Computed values

clean Si0.5Ge0.5(100)-p(2×2) surface with buckled dimers, recoil ejection of Ge from the surface, kick along the outward normal to the Ge atom, which has 3 Ge-Si bonds to the surface and lies 0.05 Å below the highest atom, 1.22 nm² cell at 0 K; r²SCAN (remark: Bader's method divides the host's own bonds unreliably); q_Bader of the kicked Ge (before the kick): -0.05 e; pre-recoil average Bader net charge of the silicon atoms bonded to it: 0.18 e
O vacancy near the amorphous La2O3/amorphous HfO2 interface, 1.2 Å into the amorphous La2O3 from interface 1, at a site bonded to 1 Hf + 3 La; HSE06 (remark: one site in one model; this method missed its lab check); isotropic HFCC (177Hf) of the atom with the largest spin population, charge state -1: 89.1 MHz